Computed values

Formula & Symmetry & System & Theory & Result \\
\hline
Hg7ZnSe3Te5 & Cm & - & DFT-r2SCAN & a-axis length 7.804 Å; b-axis lattice constant 4.506 Å; c-axis lattice parameter 29.56 Å \\
Sc6SeS5 & C2/m & - & DFT-r2SCAN & a-axis length 6.430 Å; b-axis lattice constant 11.15 Å; c-axis lattice parameter 6.439 Å \\
TiWAl6 & C2/m & - & DFT-r2SCAN & a-axis length 9.204 Å; b-axis lattice constant 3.782 Å; c-axis lattice parameter 7.618 Å \\
Co3Pd2Pt & - & slab cut parallel to the (100) plane, with a thickness of about 11 Å, orientation given in the ordered crystal's own axes & DFT-PBEsol & a-axis length 2.645 Å; b-axis lattice constant 5.306 Å; nearest-neighbor distance averaged over all atoms 2.476 Å; vertical height h between the lowest and highest atoms 9.307 Å \\
ordered AlP0.75As0.25 & No. 25 & Ga_Al defect (next to 4 P), 1 in every 16 substituted & DFT-r2SCAN & a-axis length 3.907 Å; b-axis lattice constant 7.816 Å; c-axis lattice parameter 5.525 Å; average distance from the dopant site to its 4 nearest neighbors 2.380 Å; relative variation of the volume per atom -0.075 % \\
Al5Cu2NiRu6 & No. 99 & Fe_Ru defect (site 3 of 6), x_Fe = 16.7% & DFT-r2SCAN & a-axis length 3.008 Å; c-axis lattice parameter 19.93 Å \\
AsGa2Ti6 & No. 189 & Li_Ga defect, x_Li = 16.7% & DFT-r2SCAN & a-axis length 7.058 Å; c-axis lattice parameter 3.418 Å; average distance from the dopant site to its 9 nearest neighbors 2.750 Å; relative variation of the volume per atom 0.077 % \\
ordered Hf0.8Zr0.2SSe & No. 8 & P_Se defect (site 5 of 5), 1 in every 10 substituted & r²SCAN+D3(BJ) & a-axis length 13.52 Å; b-axis lattice constant 3.687 Å; c-axis lattice parameter 14.15 Å; average distance from the dopant site to its 3 nearest neighbors 2.553 Å; relative variation of the volume per atom -1.552 % \\